Task: estimate the LDA result for RbSc2Hf5N8 in R-3m.
Answer: formation energy -2.0 eV per atom